crystal; symmetry; case; method; WF [eV]
GaTi₃C₂ MAX phase(101̄0) slab; -; terminated by a half-occupied layer of TiGa, with TiC beneath; r2SCAN; 4.19
ZnNiGd(112̄1) slab; P6̄2m, No. 189; NiZn-terminated, with Gd beneath; r2SCAN; 3.67
MgZr3PdPt2Al2; Amm2; (011) surface, ending in Mg over ZrAl; r2SCAN; 3.43
CaV4O10; Aem2; (102) surface, ending in O over O, O, V, V, half a plane of O and O; r2SCAN; 5.74
Sr2Ir3CuGa4; P-4m2; (001) surface, ending in Ga over IrCu; r2SCAN; 4.50
Mn₃Ti₃SiAs₂(0001) slab; P6̄2m, No. 189; Mn₃As₂-terminated, with Ti₃Si beneath; r2SCAN; 4.15
Th3P4-type Nd₃S₄(110) slab; -; S-terminated, with Nd beneath; r2SCAN; 3.05
VFeB; P-62m; (10-10) surface, ending in Fe over B; r2SCAN; 4.34
Nb6InSb; Pm-3; (100) surface, ending in Nb over Nb2In; r2SCAN; 3.66
Chevrel phase Mo₆YbSe₈(101̄1) slab; -; terminated by a half-occupied layer of Yb, with Se beneath; r2SCAN; 4.82
Cu₂LaGe₂(101) slab; I4/mmm, No. 139; La-terminated, with Cu beneath; r2SCAN; 1.89
Al₃Co₄Ge(011) slab; Pmmm, No. 47; CoAl-terminated, with CoAl and CoGe beneath; r2SCAN; 4.16
Ta₃B₂(100) slab; P4/mbm, No. 127; Ta-terminated, with B beneath; r2SCAN; 4.15
Au₄La₂GeSi₃(100) slab; P4̄m2, No. 115; LaAu₂Si₂-terminated, with LaAu₂GeSi beneath; r2SCAN; 4.12
Co₂YSi(010) slab; Cmcm, No. 63; terminated by a half-occupied layer of Y, with Co beneath; r2SCAN; 3.21
HfSb(111) slab; P2₁3, No. 198; terminated by a half-occupied layer of Sb, with Hf beneath; r2SCAN; 4.06
ZnNi₄Zr(111) slab; F4̄3m, No. 216; terminated by a half-occupied layer of Zn, with Ni beneath; r2SCAN; 4.37
SnAg₂Se₃(110) slab; Imm2, No. 44; terminated by a half-occupied layer of Ag, with Se and Ag beneath; r2SCAN+rVV10; 5.87
Ga₆Cr₂Zr₃(010) slab; Pmmn, No. 59; Ga-terminated, with Zr beneath; r2SCAN; 4.33
Sn₂ZnTm(100) slab; P4/nmm, No. 129; Sn2ZnTm-terminated, with Sn2ZnTm beneath; r2SCAN; 4.00
TbV4Fe8; I4/mmm; (100) surface, ending in TbV2Fe2 over V; r2SCAN; 4.14
Ga₄Co(100) slab; Im3̄m, No. 229; Co-terminated, with 4 Ga beneath; r2SCAN; 4.34
Sn₂La₅O₁₂(112̄) slab; C2/m, No. 12; SnO₄-terminated, with O and 5 La beneath; r2SCAN; 5.23
o-MAX AlMo₂TiC₂(0001) slab; -; Al-terminated, with Mo beneath; r2SCAN; 4.33